First-principles data

Within PBEsol, PbTi2SiO8 (P3m1) is found to have a lattice parameter a of 5.885 Å, a unit-cell edge length c of 9.683 Å, a crystal density of 2.624 g/cm3, an average nearest-neighbor distance ⟨d$_{NN}$⟩ of 1.740 Å, a smallest first-neighbour distance of silicon of 1.614 Å and a first-shell Si bond distance (max.) of 1.631 Å.
Within PBE, the tantalum tungsten carbide TaWC$_{2}$ (R$\bar{3}$m) (+1.2% uniaxial strain along [1-100]) is found to have a lattice parameter a of 3.161 Å, a unit-cell edge length c of 15.25 Å, a crystal density of 14.79 g/cm3, an average nearest-neighbor distance ⟨d$_{NN}$⟩ of 2.210 Å, a smallest first-neighbour distance of tantalum of 2.225 Å and a first-shell Ta bond distance (max.) of 2.236 Å.
corundum-type Ga$_{2}$O$_{3}$ was studied in PBEsol, where its lattice parameter a equals 5.006 Å, its unit-cell edge length c equals 13.46 Å, its crystal density equals 6.394 g/cm3, its average nearest-neighbor distance ⟨d$_{NN}$⟩ equals 1.932 Å and its smallest separation between any gallium atom and another atom equals 1.932 Å. As measured, it has a = 4.979, c = 13.429 Å (α (corundum type), 297 K, X-ray diffraction) and a density of 6.44 g/cm³ (alpha).
Within LDA, cubic CsTlCl$_{3}$ (Fm$\bar{3}$m) (+3% uniaxial strain along [111]) is found to have a lattice parameter a of 10.83 Å, a crystal density of 4.649 g/cm3, an average nearest-neighbor distance ⟨d$_{NN}$⟩ of 2.831 Å and a ⟨ε$_{⊥}$⟩ of -1.308 %.
Within PBEsol, the scandium gallium nitride Sc$_{5}$GaN$_{6}$ (P4/mmm) (-2% biaxial strain in the (001) plane) is found to have a lattice parameter a of 3.083 Å, a unit-cell edge length c of 13.45 Å, a crystal density of 4.918 g/cm3, an average nearest-neighbor distance ⟨d$_{NN}$⟩ of 2.179 Å, a smallest first-neighbour distance of nitrogen of 2.176 Å and a first-shell N bond distance (max.) of 2.284 Å.
the lithium niobium bismuth oxide Li$_{2}$NbBiO$_{6}$ (R3) was studied in PBEsol, where its lattice parameter a equals 5.349 Å, its unit-cell edge length c equals 14.31 Å, its crystal density equals 5.786 g/cm3 and its average nearest-neighbor distance ⟨d$_{NN}$⟩ equals 2.016 Å.
T1-Mo$_{5}$Si$_{3}$ (+1% biaxial strain in the (001) plane) was studied in PBE, where its lattice parameter a equals 9.784 Å, its unit-cell edge length c equals 4.880 Å, its crystal density equals 8.018 g/cm3, its average nearest-neighbor distance ⟨d$_{NN}$⟩ equals 2.531 Å, its smallest first-neighbour distance of molybdenum equals 2.440 Å and its first-shell Mo bond distance (max.) equals 3.288 Å. Measurements on unstrained Mo5Si3 (D8m, I4/mcm) find a density of 8.2 g/cm³. Measurements on unstrained Mo5Si3 (W5Si3 type, I4/mcm) find a = 9.648, c = 4.913 Å.
Within PBE, the cadmium mercury zinc sulfide Cd$_{2}$HgZn$_{2}$S$_{5}$ (Cm) (+1% uniaxial strain along [010]) is found to have a lattice parameter a of 13.40 Å, a lattice parameter b of 4.077 Å, a unit-cell edge length c of 9.948 Å, a crystal density of 5.020 g/cm3, an average nearest-neighbor distance ⟨d$_{NN}$⟩ of 2.443 Å and a smallest first-neighbour distance of zinc of 2.353 Å.
the mercury zinc sulfide HgZnS$_{2}$ (P3m1) (-0.8% biaxial strain in the (0001) plane) was studied in LDA, where its lattice parameter a equals 3.880 Å, its unit-cell edge length c equals 26.24 Å, its crystal density equals 6.409 g/cm3, its average nearest-neighbor distance ⟨d$_{NN}$⟩ equals 2.355 Å, its smallest first-neighbour distance of mercury equals 2.462 Å and its first-shell Hg bond distance (max.) equals 2.499 Å.
Ti2SiGe (Pmmm) (+2% biaxial strain in the (001) plane) was studied in PBE, where its lattice parameter a equals 3.739 Å, its lattice parameter b equals 3.867 Å, its unit-cell edge length c equals 4.322 Å, its crystal density equals 5.219 g/cm3, its average nearest-neighbor distance ⟨d$_{NN}$⟩ equals 2.690 Å and its smallest first-neighbour distance of titanium equals 2.690 Å.
Within PBEsol, chalcopyrite CuGaSe$_{2}$ (-0.5% uniaxial strain along [001]) is found to have a lattice parameter a of 5.579 Å, a unit-cell edge length c of 11.02 Å, a crystal density of 5.637 g/cm3, an average nearest-neighbor distance ⟨d$_{NN}$⟩ of 2.393 Å, a smallest first-neighbour distance of gallium of 2.432 Å and a first-shell Ga bond distance (max.) of 2.432 Å. In experiments on unstrained CuGaSe2 (chalcopyrite, I-42d), a = 5.596, c = 11.004 Å and the density is 5.56 g/cm³.
Within r²SCAN, the hafnium zirconium oxide Hf$_{3}$ZrO$_{8}$ (P2/m) is found to have a lattice parameter a of 4.829 Å, a lattice parameter b of 3.219 Å, a unit-cell edge length c of 9.662 Å, a crystal density of 8.343 g/cm3, an average nearest-neighbor distance ⟨d$_{NN}$⟩ of 2.080 Å and a β (conventional cell) of 90.07 °.